First-principles data

At the DFT (r2SCAN) level, ZnSc₂ZrN₄ (I-4, No. 82) shows a computed band gap of 2.98 eV.
According to DFT-PBEsol, RhNi₂Zn₃ (P4/mmm, No. 123) has a lowest optical phonon at the zone centre (negative if imaginary) of 119.4 cm⁻¹, a resistivity from phonons at 300 K (in the basal plane) of 5.888 μΩ cm, a resistivity from phonons at 300 K (along c) of 8.159 μΩ cm, an electron-phonon coupling constant λ of 0.123 and an electrons' mean free path at 300 K of 22.52 nm.
At the DFT (LDA) level, Hf3S2Se3Te (P3m1) (-1.6% biaxial strain in the (0001) plane) shows a volume of 22.5 Å³/atom.
According to DFT (r2SCAN), TiSi₂C₃ (P3m1, No. 156) (remark: doubtful) has a mean electron effective mass of 1.11 m_e.